Simulation summary

Formula & Functional & Remark & Result \\
\hline
a-Ge0.14Sb0.19Te0.2Se0.47 & r²SCAN+rVV10 & a learned potential made the glass & mass density 4.949 g/cc; tensile modulus 17.7 GPa; ⟨CN⟩ 2.53; mean bond length 2.576 Å; ΔE_f -0.131 eV atom⁻¹ \\
Fe0.65Mo0.06B0.29 metallic glass & DFT (r2SCAN) & a learned potential made the glass & mass density 7.389 g/cc; ⟨CN⟩ 12.0; mean bond length 2.437 Å; ΔE_f -0.0123 eV atom⁻¹ \\